Simulation summary

Q: What does transition-state theory on r2SCAN+rVV10 (no better than guessing on published processes) give for the initial uptake of tricarbonyl(trimethylenemethane)ruthenium after the inhibitor 1,3-dimethylimidazol-2-ylidene (100 Pa; a full layer wherever it stays) on bare Ru(0001) versus methylated amorphous SiO₂ (SiOCH model) with 2.8 Si-CH₃ per nm² and 1.4 OH per nm² (partial pressure of the precursor: 10 Pa) (remark: this method missed its lab check on sticking probabilities; first steps on ideal surfaces, not a film's selectivity; one patch of a glass that a learned potential made; the slab may have a lower form; this approach missed its lab check on selectivity; uptake on Ru(0001) may be too low; uptake on SiOCH may be too low)?
A: The orders of magnitude by which uptake on Ru(0001) is faster than on SiOCH at 150 °C is -36.3.